crystal; space group; functional; result
monoclinic Ca₂Ru₂Ge₂C; C2/m; DFT (r2SCAN); mean imaginary dielectric constant ε₂ due to interband transitions at wavelengths of 800 to 2500 nm 19
hexagonal Sc₃Pd₂PtGa₃; P6̄2m; DFT (r2SCAN); "unsigned quadrupole coupling constant (QCC) of Pd 276 MHz; highest NQR transition frequency for Pd 82.8 MHz; gallium electric field gradient (Vzz) 4.70 ×10²¹ V/m²; quadrupole asymmetry parameter for gallium 0.55; unsigned quadrupole coupling constant (QCC) of Ga 19.4 MHz; highest NQR transition frequency for Ga 10.2 MHz"
tetragonal Ba₂NiPt₃Sn₄; P4̄m2; DFT (r2SCAN); calculated density 9.71 g/cm3
V6MoCr3; P21/m; DFT (r2SCAN); atomic volume 13.1 Å³/atom
tetragonal ZrCuAs₂; I4/mmm; DFT (r2SCAN); formation energy per atom -0.61 eV atom⁻¹
C2H12Cl4N4O2OsS2; P-4; r²SCAN+rVV10; "K/G 2.24; longitudinal sound velocity vL 3.35 km s⁻¹; transverse sound velocity 1.77 km s⁻¹; average sound velocity 1.98 km s⁻¹; Debye temperature θD 259 K; minimum phonon thermal conductivity 0.74 W m⁻¹ K⁻¹"
cubic ErPtSb; F4̄3m; DFT (r2SCAN); "average partial charge on erbium by Bader partitioning 1.69 e; average partial charge on platinum by Bader partitioning -1.48 e; average partial charge on antimony by Bader partitioning -0.21 e"
tetragonal MgNb₃Ir₄; P4/mmm; DFT (r2SCAN); "closest Nb–Ir contact distance 2.71 Å; closest Mg–Ir contact distance 2.74 Å"